First-principles data

With PBEsol on r2SCAN+rVV10 geometries, we obtain for a free-standing (100) film of 8 cation layers cut from anatase (I41/amd) TiO2 (2×1 cell, with 4 H2O taken up on each face per 72 Å² cell) (remark: not checked against measurements; these methods wrongly put other TiO2 phases below rutile) an E_rel (refs. bulk P42/mnm rutile and free H2O, 0 K) of -102.4 meV per cation and an E_bulk(parent crystal) − E_bulk(rutile, P42/mnm) of -63.4 meV per cation.

With PBEsol, we obtain for the Σ59 (7-13)[11-2] symmetric tilt grain boundary in CsCl-type RhAl (remark: not checked against measurements) a grain-boundary energy, γGB of 1.668 J m⁻².

Calculations on the reaction MoCl5 → MoCl4* + Cl* at a full inhibitor layer of butylphosphonic acid (bound by BuPO3H2 → PC4H10O3* + ½ H2; 5.4 per nm²) on bare (110) face of tungsten (1.48 nm² cell) with r2SCAN+rVV10 (remark: not checked against measurements; an unconfirmed saddle; the adsorbed precursor is ionized, so this holds only at about one per cell) yield a ΔE‡ (from the adsorbed state) of 1.06 eV.

Calculations on an O atom (neighbours Ga at 1.81 Å (which has 4 O), Zn at 1.93 Å (4 O), Ga at 1.95 Å (4 O); 2.59 Å from the defect) at interstitial H (charge -1; as H on metal; nearest metals Ga at 1.6 Å, Zn at 2.0 Å, Zn at 2.4 Å, Ga at 3.1 Å and Zn at 3.1 Å) in melt-quenched amorphous InGaZnO4 (quench rate 3 K/ps) with LAK on r2SCAN geometries (remark: such values missed their lab check; a learned potential made the glass; usually not the lowest form at this charge) yield a ¹⁷O C_Q of 3.31 MHz and an electric field gradient asymmetry parameter of 0.87.

With rev-vdW-DF2, we obtain for substitutional Pt on the Ni site 4.4 Å below the Ni-terminated δ-Ni2Si(100) surface (axes b < a < c) a height of the platinum atom over the uppermost atoms of the pristine surface of -4.34 Å, an off-site displacement of Pt of 0.08 Å, a nearest-neighbor Pt–Si distance of 2.42 Å, a nearest-neighbor Pt–Ni distance of 2.61 Å, an AIM atomic charge q_Pt of -0.95 e and a largest atomic displacement in the host lattice of 0.22 Å.

Calculations on the reaction SiN(CH3)2* + H* → HN(CH3)2* + Si* on Si-terminated TiSi(210) (axes b < c < a) with rev-vdW-DF2 (remark: the saddle is only one stage's, and another may be higher; DFT didn't follow the whole path) yield a N-Si bond length in the transition state (breaking bond) of 1.98 Å, a length of the forming N-H bond in the transition state of 1.29 Å, a transition-state imaginary-mode wavenumber with immobile slab atoms, sign dropped of 894 1/cm, a total net Bader charge of the adsorbed species in the TS geometry of -0.20 e and a ΔE_ZPE‡ for the forward reaction of -0.02 eV.

Calculations on an F atom (in a molecule with no bond to the surface; bonded to Cl; F-Cl 1.69 Å) of intact adsorbed ClF3 on p(2×2)-O/Ir(111) (0.25 ML, fcc hollow) (coverage 0.98 per nm²) with PBEsol ΔSCF on r2SCAN+rVV10 geometries (remark: not checked against measurements; partly dissociated, with a bond stretched by over 18%; at best metastable, as a reacted form is lower; a charge-transfer final state, so the main line may lie higher) yield a core-level shift (CLS) of F 1s, after addition of the surface's pre-adsorption work function, with respect to F bonded to Cl and 1.61 Å from its heavy neighbour in the free ClF3 molecule of -5.72 eV.

With RPBE//r2SCAN+rVV10, we obtain for the reaction H* + H* → H2(g) (recombinative desorption) at neighbouring atoms of two dimers in one row (Ge-H and Ge-H) on otherwise clean Ge(001)-2×1, with one Sb atom as the first atom's partner in its dimer (2.56 nm² cell) (remark: r2SCAN+rVV10 missed its lab check on barriers) an activation energy Ea of 1.39 eV and a reverse activation barrier measured from the adsorbed final state of 0.61 eV.

With RPBE, we obtain for Si on Ca's site paired with one Ca vacancy in CaSi in Cmcm (remark: the same calculation in r2SCAN missed its lab check on diffusion in compounds) an effective defect formation energy in the stoichiometric compound at 300 °C of 3.05 eV.

Calculations on manganese cluster containing 4 atoms on alpha-cristobalite SiO2(101), single silanol density 4.9 per nm² (lowest form found, unreacted with the surface) with rev-vdW-DF2 (remark: the same calculation in r2SCAN+rVV10 missed its lab check; rests on an intact structure that is metastable against reacting with the surface; its magnetic state differs between methods) yield a cluster binding energy per atom vs. separated adatoms on the surface (positive = bound) of 0.91 eV, a reaction energy for cluster(N) → cluster(N−1) + isolated adatom, all adsorbed of 2.02 eV, a binding energy per atom relative to free atoms (positive = bound) of 1.29 eV and an E_frag (2 + 2 atoms, fragments adsorbed) of 2.55 eV.

Calculations on the reaction NbCp2* → Nb(cyclo[CCHCHCHCH])(Cp)* + H* on Si-terminated NbSi2(10-12) with optB88-vdW//rev-vdW-DF2 (remark: this method puts whole depositions too far uphill) yield an energy of reaction with all species adsorbed separately of -0.88 eV.

Calculations on the W–vacancy complex (W_Hf–V_O) in monoclinic HfO2 in No. 14 (in its lowest form at each charge) with DD-r2SCAN (remark: not checked against measurements) yield a relaxation volume in charge state 0 of -3.6 Å³.

Calculations on O on N's site next to interstitial H in Si2N2O in Cmc21 (charge -1, spin 1/2, about C1 symmetry) with DD-PBE0 on HSE06 geometries (remark: this charge is never the stable one) yield a net spin magnetization summed over all H sites of 0.08 electrons, a net spin magnetization summed over all N sites of 0.18 electrons, a net spin magnetization summed over all O sites of 0.22 electrons and a net spin magnetization summed over all Si sites of 0.51 electrons.

With harmonic transition-state theory on RPBE//rev-vdW-DF2, we obtain for the reaction NiCp(NO)* → Ni(Cp)* + NO* on Si-terminated NiSi2(111) a log10 k_fwd (s⁻¹) at 200 °C of 9.0, a log10 k_fwd (s⁻¹) at 300 °C of 9.8, a log10 k_fwd (s⁻¹) at 400 °C of 10.3 and a common logarithm of the reaction probability per molecule striking the surface from the gas at 300 °C of -6.2.

Calculations on a polar o-phase (Pca21) Hf0.5Zr0.5O2 (101) film with 8 layers of metal ions and vacuum on both sides (polar axis c, Hf and Zr in alternate planes, at -1.5% biaxial strain, bare, faces named by its polarization as cut) with r2SCAN+rVV10 (remark: not checked against measurements; the film left that phase as it relaxed, and what it became depends on the search) yield an effective CN in cation plane 7, counted from the surface toward which the polarization points of 6.0 and an effective CN in cation plane 8, counted from the surface toward which the polarization points of 5.2.

Calculations on the reaction SiHCl* → SiCl* + H* (decomposition of an adsorbed fragment; the group's H moves to a surface Si atom that is bonded to its site) bridging neighbouring atoms of two dimers in one row (Si and Si) on Si(001) 2×1 surface without co-adsorbates (2.36 nm² cell) with r2SCAN+rVV10 (remark: a state with two lone dangling bonds may have a lower, spin-polarized form; its electronic state is in doubt) yield a H-Si internuclear distance across the new bond in the optimized product structure of 1.49 Å.